r2SCAN+rVV10 predicts that polar orthorhombic (Pca21) HfO2 with Lu on 6.25% of the cation sites and compensating vacancies on 1.56% of the O sites (clamped to the polar phase's (111) plane at -2% biaxial strain, in its own lowest orientation, one quasi-random Hf30Lu2O63 cell) has an average Bader charge of Lu of 2.20 e, an average Bader charge of Hf of 2.72 e and an average Bader charge of O of -1.37 e.

r2SCAN+rVV10 predicts that Lu-doped m-ZrO₂ (P21/c), 6.25 cat% Lu, with 1.56% compensating O vacancies (epitaxial constraint: polar phase (001), biaxial strain 0%, orientation of lowest energy for this phase, 1 SQS, Zr₃₀Lu₂O₆₃) has an average Bader charge of Lu of 2.19 e.